With r²SCAN, we obtain for a tungsten-for-chromium substitution (W_Cr) in C11b Cr2Al (1 in every 18 substituted) a substitution energy of 0.3 eV. With HSE06, we obtain for a neutral rhodium antisite on the magnesium site (Rh_Mg) (next to 8 Mg and 2 Rh) in Mg9LaRh3 (space group P-1, triclinic) (26-atom supercell, referenced to the pure elements) (remark: doubtful: it includes the strain energy of another functional's geometry) a defect formation enthalpy ΔHf of -1.0 eV.